First-principles data

crystal & symmetry & system & functional & remark & result \\
\hline
adsorbed CuCl on Cu(111) & - & - & rev-vdW-DF2 & - & nearest-neighbor distance from adsorbate Cu to surface Cu 2.38 Å; minimum adsorbate–surface Cl–Cu distance 2.40 Å; d(Cu–Cl) in the adsorbate 2.21 Å \\
freestanding HfO$_2$ membrane with (111) faces and 2 cation layers, derived from the polar oIII polymorph (Pca2_1) & - & P along c, adsorption of 1 OH⁻ on the P+ surface and 1 H⁺ on the P− surface per 45 Å² & r²SCAN+rVV10 & not checked against measurements & mean M–(μ_2-O) bond distance on the face with negative bound charge 2.00 Å; mean net atomic charge from Bader analysis for oxygen bonded to 2 cations on the face at the negative end of the polarisation -1.28 e; mean M–(μ_3-O) bond distance on the face with negative bound charge 2.14 Å; mean net atomic charge from Bader analysis for oxygen bonded to 3 cations on the face at the negative end of the polarisation -1.33 e; mean M–(μ_4-O) bond distance on the face with negative bound charge 2.18 Å; mean net atomic charge from Bader analysis for oxygen bonded to 4 cations on the face at the negative end of the polarisation -1.32 e \\
Mo-doped polar orthorhombic (Pca2_1) ZrO$_2$ with Mo on 12.5% of the cation sites and compensating vacancies on 6.25% of the cation sites & - & 0 GPa, Zr$_{26}$Mo$_4$O$_{64}$ quasirandom supercell, single configuration & r²SCAN+rVV10 & - & mean strain-clamped static permittivity, electronic plus ionic 30.2; static dielectric constant along the long a axis at fixed strain 22.6; low-frequency dielectric constant along [010], clamped cell 30.9; low-frequency dielectric constant along [001], the polar axis, at constant strain 36.9 \\
first intermediate for Si-Ge bond breaking with aqueous HF$_2$⁻ as the etching species (SiGe represented by the Si(GeH$_3$)(OH)$_2$-GeH$_3$ cluster) & - & 3 further explicit waters, etchant at 1 mol/L, associative path; at this point: adduct & ωB97M-V/SMD//B3LYP-D4 & - & Wiberg bond order (WBO) of the silicon–germanium bond to the leaving group 0.87; partial charge on the central Si from IAO population analysis 1.24 e; IAO charge q(Ge) of the leaving atom 0.11 e; new-bond Si–F Wiberg index 0.40 \\
bare Ru(0001) & - & reaction acetone → C3H5O* + H* (by C-H scission), 1.01 nm² cell, gas at 10 Pa & transition-state theory on rev-vdW-DF2//r²SCAN+rVV10 & this method missed its lab check on sticking probabilities & Arrhenius activation energy at 250 °C, relative to the adsorbed state 0.29 eV; log10 of the surface reaction rate constant relative to the adsorbed state, k in s⁻¹, T = 250 °C 10.1; log10 of the backward rate constant (s⁻¹) at 250 °C 3.7; log10 of the reaction probability at 250 °C 0.0 \\
one Zn adatom on free-standing monolayer h-BN with a four-atom hole (one N and its three neighbours) whose 6 rim atoms each carry one H & - & - & HSE06+rVV10 on r²SCAN+rVV10 geometries & not checked against measurements & E$_b$ for penetration through the sheet, from the landing site 1.73 eV \\
a-In-Ga-O (cation ratio In:Ga = 2:1) & - & O vacancy (charge +1; the missing O was bonded to 2 In and 2 Ga; nearest metals Ga at 1.8 Å, In at 2.5 Å, Ga at 2.6 Å, In at 2.8 Å and Ga at 3.4 Å) & LAK on r²SCAN geometries & not checked against measurements; a learned potential made the glass; it may ionize in a larger cell; this form is never the stable one in HSE06 & root-mean-square width of the entire electron spin resonance spectrum arising from indium, gallium and hydrogen hyperfine interactions 108.6 mT; standard deviation of the full EPR spectrum due to In, Ga and H hyperfine splittings excluding the largest-contributing nucleus 21.9 mT; fractional spin participation ratio in a supercell of approximately 180 atoms 0.030 \\
cobalt (Co) & P6$_3$/mmc, no. 194 & unsupported (0001) film with a thickness of 0.99 nm, made, 5 ML, T = 300 K, I ∥ [1-100] & GGA-PBEsol & not checked against measurements; a lower magnetic state may have been missed & Sharvin conductance per width G$_{Sh}$/W at a Fermi-level offset of -0.2 eV 15.6 G₀/nm; Sharvin conductance per width G$_{Sh}$/W at a Fermi-level offset of -0.1 eV 16.3 G₀/nm; Sharvin conductance per width G$_{Sh}$/W at a Fermi-level offset of +0.1 eV 15.2 G₀/nm; Sharvin conductance per width G$_{Sh}$/W at a Fermi-level offset of +0.2 eV 15.5 G₀/nm \\
isolated Na⁰–Zn⁰ atom pair & - & energy: CM frame, scattering: classical, potential: repulsive part, state: lowest found & scalar-relativistic CCSD(T) & not checked against measurements & diffusion cross section at 100 eV 2.79 Å²; diffusion cross section at 300 eV 1.64 Å²; diffusion cross section at 1000 eV 0.775 Å²; diffusion cross section at 3000 eV 0.354 Å² \\
silicon (100)-(2×1) surface with one NH$_2$ group and one hydrogen atom per dimer and the groups lined up on one side of the row & - & band of the antisymmetric Si-C stretch of CH3 bonded to Si (mixed with the rock of CH3 bonded to Si; 2 modes per cell) at the reacting site after the step N-H* + SiMe3(NMe2) → N-SiMe3* + HNMe2, supercell cross-section 1.2 nm² & rev-vdW-DF2 & the product may have lower forms & mean harmonic wavenumber weighted by IR intensity 673 cm⁻¹ \\
aqueous half-reaction [Fe(OH)3(H2O)3] + e⁻ ⇌ [Fe(OH)3(H2O)]⁻ + 2 H2O & - & - & r²SCAN-D4/SMD//B3LYP-D4 with no outer waters and a literature proton hydration energy & the same calculation in ωB97M-V/SMD missed its lab check; the method's mean absolute error on like measurements is 0.26 V & E° vs SHE -0.76 V \\
Cl atom elimination from TiCl$_2$(NH$_2$) upon gas-phase electron capture to leave the TiCl(NH$_2$)⁻ anion & - & - & B2GP-PLYP-D3(BJ)//ωB97X-D3(BJ) & not checked against measurements; spin-contaminated & thermodynamic threshold energy at 0 K 4.18 eV \\
amorphous SiO$_2$ with 4.1 OH/nm² & - & reaction [CHO2]* + HfCp(NMe2)3 → NMe2* + [CHO2]Hf(C5H5)(NMe2)2 (HfCp(NMe2)3 = (cyclopentadienyl)tris(dimethylamido)hafnium) at a full inhibitor layer of HCOOH (bound by HCOOH + OH* → CHO2* + H2O; 4.1 per nm²), less one molecule per cell,, simulation cell cross-section 1.45 nm² & r²SCAN+rVV10 & not checked against measurements; one patch of a glass that a learned potential made; the separated products may be too high; the slab has a lower form & ΔE$_{rxn}$ (separated reactants → separated products) -0.85 eV \\
a-In-Ga-O (cation ratio In:Ga = 1:1) & - & Ga atom (bonded to 4 O; to 5 O without the defect; 2.48 Å from the defect) at interstitial H (charge -1; as a hydroxyl; nearest metals Ga at 2.4 Å, Ga at 2.5 Å, In at 2.7 Å, In at 2.7 Å and Ga at 2.7 Å) & HSE06 on r²SCAN geometries & such values missed their lab check; a learned potential made the glass; metals trap two of the electrons, and in HSE06 such forms are almost never as stable as charge +1; includes a lasting rearrangement of the glass & ⁷¹Ga QCC (C_Q) 18.9 MHz \\
Cl atom elimination from SbHCl$_2$ upon gas-phase electron capture to leave the SbHCl⁻ anion & - & - & PBE0-D3(BJ)//ωB97X-D3(BJ) & not checked against measurements & thermodynamic threshold energy at 0 K 1.71 eV \\
atomic O adsorbed on bare tetragonal SrTiO3(001), TiO2-ended & - & surface coverage 0.83 /nm² & HSE06-D3//r²SCAN+rVV10 & not checked against measurements; the real surface's reconstruction is left out & electronic adsorption energy ΔE$_{ads}$, exothermic negative -2.47 eV; binding energy relative to ½ O$_2$ (negative = more stable than ½ O$_2$) 0.24 eV \\
chlorine-terminated Ge(110) surface & - & reaction H2(g) + Cl* → H* + HCl(g) (exchange with a surface group; the two bonds swap partners) at a surface Ge atom, periodic surface cell, 1.36 nm² & transition-state theory on RPBE//r²SCAN+rVV10 & not checked against measurements; a higher saddle may lie on the way; includes the strain of a crowded layer & log10 r (r in s⁻¹ per free site), from the gas phase at 1 Torr and 300 °C -11.4; log10 r (r in s⁻¹ per free site), from the gas phase at 1 Torr and 400 °C -9.1; log10 r (r in s⁻¹ per free site), from the gas phase at 1 Torr and 500 °C -7.3 \\
interstitial Cl in amorphous In2O3 & - & at a site where it rests at charge -1 as a chloride ion, with Cl bonded to In at 2.46 Å, In at 2.83 Å, Fermi level at the conduction band minimum, against ½Cl2 & DD-PBE0 & a learned potential made the glass; not checked against measurements; one site in one model; includes a lasting rearrangement of the glass & charged-state formation energy (q = -1) -1.32 eV \\
a-InGaZnO$_4$ cooled at a rate of 270 × 10¹² K/s & - & O atom (neighbours Zn at 1.87 Å (which has 3 O), Ga at 1.94 Å (5 O), In at 2.18 Å (6 O), Ga at 2.20 Å (5 O); 2.79 Å from the defect) at an O vacancy (charge +2; the missing O was bonded to 1 Ga and 2 Zn; nearest metals Zn at 2.2 Å, Zn at 2.4 Å, Ga at 2.5 Å, Ga at 2.7 Å and Ga at 2.7 Å) & LAK ΔSCF on r²SCAN geometries & not checked against measurements; a learned potential made the glass; includes a lasting rearrangement of the glass; without the cell's charged background, about 0.2 eV higher per unit of positive charge & O 1s XPS binding energy shift vs. the mean over O atoms in the defect-free film 0.47 eV \\
aqueous cleavage of the Sn-O bond of Sn(CH3)(OH)2-OSn(OH)2CH3 (a cluster model of a tin-oxo resist) by acetic acid & - & extra explicit waters: 3, etchant: 1 M, path: new group binds to the metal first & ωB97M-V/C-PCM//B3LYP-D4 & this method missed its lab check; no saddle was found, so a constrained structure stands in for it; includes the metal's uptake of water; the metal may hold too few waters; forms with a further bridge, which can be much lower, were left out & ΔG of TS1 for Sn-O bond formation at 25 °C with respect to the separate reactants -0.5 kJ mol⁻¹; Gibbs energy of the second transition state relative to the separated reactants (Sn-O forms and Sn-O breaks, 25 °C) -11.2 kJ/mol \\
amorphous mixed oxide of indium, gallium and zinc in the atomic proportions 1:3:6 & - & Ga atom (with a share of the trapped electrons; neighbours O at 1.79, 1.85, 1.87 and 1.93 Å; nearest metal In at 3.05 Å; 2.28 Å from the defect) at an O vacancy (charge 0; the missing O was bonded to 2 In, 1 Ga and 1 Zn; nearest metals Zn at 1.8 Å, In at 1.8 Å, Ga at 2.3 Å, In at 2.6 Å and Zn at 3.3 Å) & LAK ΔSCF on r²SCAN geometries & not checked against measurements; a learned potential made the glass; it may ionize in a larger cell & Ga 2p XPS binding energy shift vs. the mean over Ga atoms in the defect-free film -0.25 eV \\
aqueous cleavage of the Ge-O bond of Ge(OH)3-OSiH3 (a cluster model of SiGe's oxide) by acetic acid & - & 3 added explicit waters, c(etchant) = 1 mol/L, along the associative path & PBE0-D3(BJ)/SMD//B3LYP-D4 & this method missed its lab check; the change with temperature is unreliable & per-bond log10 TST rate (rate in s⁻¹) for 1 M etchant at T = 80 °C 3.0 \\
5-atom W cluster on bare WC(0001), ending in W & - & lowest-energy isomer identified, without surface reaction & RPBE & the same calculation in r2SCAN+rVV10 missed its lab check & average adatom–adatom binding energy per atom of the cluster, isolated-adatom reference (positive = attractive) 0.60 eV; detachment energy of one atom to an isolated adatom 0.41 eV; energy per atom relative to the bulk metal 1.40 eV; average binding energy per atom of the supported cluster, free-atom reference (positive = bound) 6.26 eV; ΔE of fission into supported clusters of size 3 and 2 1.57 eV \\
amorphous Si$_3$N$_4$ surface with 4.3 NH$_2$ nm⁻² and 4.3 NH nm⁻² & - & reaction N-H* + Ru(tmm)(CO)3 → N-Ru(CO)3(tmm·H)* (Ru(tmm)(CO)3 = tricarbonyl(trimethylenemethane)ruthenium) at a full inhibitor layer of butylamine (bound by BuNH2 → C4H11N*; 1.7 per nm²), simulation cell cross-section 1.16 nm² & r²SCAN+rVV10 & an unconfirmed saddle; one patch of a glass that a learned potential made; the slab has a lower form & Bader net atomic charge of the reacting N at the saddle point -1.53 e; Bader net atomic charge of the reacting H at the saddle point 0.37 e; Bader net atomic charge of the reacting Ru at the saddle point 0.93 e; Bader net atomic charge of the reacting C at the saddle point -0.10 e \\
gaseous MoMe(CO)2 & - & name: dicarbonyl(methyl)molybdenum & B2GP-PLYP-D3(BJ)//ωB97X-D3(BJ) & not checked against measurements; a ground state's spin is unsure & AEA 1.62 eV; VDE (anion) 2.71 eV \\
Si-terminated fluorite CoSi2(111) / 3 atomic planes of Ta-terminated rock-salt TaN(111) / Si-terminated fluorite CoSi2(111) junction & - & written from the bottom layer up, lattice-matched with 9:13:9 surface cells, strains up to 0.4%, close-packed rows misoriented by 14° at the lower interface and 14° at the upper, upper lead in the same crystal orientation as the lower & r2SCAN meta-GGA & this method missed its lab check; an idealized interface & work of adhesion, TaN and upper CoSi$_2$ 4.03 J/m^2 \\
the gas-phase dissociative electron attachment e⁻ + TiF3(NMe2) → TiF3 + NMe2⁻ & - & - & B2GP-PLYP-D3(BJ)//ωB97X-D3(BJ) & not checked against measurements & thermodynamic threshold energy at 0 K 2.84 eV \\
a shorted capacitor of tetragonal (P42/nmc) HfO2 (100) between Ti-ended TiN(111) electrodes & - & 8 cation planes thick, clamped to the polar phase's lattice, pseudocubic indices, fourfold axis in the plane along the polar phase's long axis, rock-salt TiN strained to fit the film, abrupt single-domain model, planes counted from an interface, mean of both sides & r²SCAN+rVV10 & not checked against measurements & layer-resolved density of states at E$_F$ for cation layer 1 0.27 per eV per cation; layer-resolved density of states at E$_F$ for cation layer 2 0.032 per eV per cation; layer-resolved density of states at E$_F$ for cation layer 3 0.0025 per eV per cation; layer-resolved density of states at E$_F$ for cation layer 4 0.00038 per eV per cation \\
Cd-doped polar orthorhombic Hf$_{0.5}$Zr$_{0.5}$O$_2$ (Pca2₁) with Cd on 6.25% of cation sites and charge-compensating vacancies on 3.12% of O sites & - & stress-free, one Hf$_{15}$Zr$_{15}$Cd$_2$O$_{62}$ SQS, monodomain, 1 = long axis, 3 = polarization direction with fluorite as the nonpolar reference & HSE06 hybrid DFT & not checked against measurements & piezoelectric charge constant d33 -0.8 pm/V; piezoelectric charge constant d31 -2.8 pm/V; piezoelectric charge constant d32 -2.5 pm/V; piezoelectric charge constant d15 -2.6 pm/V; piezoelectric charge constant d24 6.0 pm/V; substrate-clamped piezoelectric response d33,f along c -2.48 pm/V \\
isolated Ar⁰–Nb⁰ atom pair & - & interaction energy as a fraction of the bare internuclear repulsion, lowest state identified & scalar-relativistic r²SCAN & not checked against measurements & screening function of the repulsive pair potential at 0.25 Å 0.188; screening function of the repulsive pair potential at 0.3 Å 0.149; screening function of the repulsive pair potential at 0.35 Å 0.121; screening function of the repulsive pair potential at 0.4 Å 0.0972; screening function of the repulsive pair potential at 0.45 Å 0.0778; screening function of the repulsive pair potential at 0.5 Å 0.0634 \\
ruthenium aluminide (RuAl) & Pm-3m, no. 221 & oxygen interstitial defect, p(O$_2$) = 1 bar, compound formation neglected & RPBE on rescaled r²SCAN geometries & not checked against measurements; beyond the dilute limit, so only a formal value & log10 of the oxygen solubility (atoms per host atom) at 100 °C -1.2 \\
pristine molybdenum (110) substrate & - & surface Mo atom (bonded to H and 10 Mo, and to C and Al of the adsorbate; 0.1 Å above the adsorbate-free surface's top heavy atom; one of 3 alike) beside intact adsorbed AlEt3, at a coverage of 0.89/nm² & PBEsol ΔSCF on r²SCAN+rVV10 geometries & its lab check passed, but had no case like this; at best metastable, as a reacted form is lower & Mo 3d5/2 core-electron binding energy (CEBE) from E$_F$ on a scale anchored to one measured line 227.78 eV; ΔE$_B$(Mo 3d5/2) relative to the substrate line -0.12 eV \\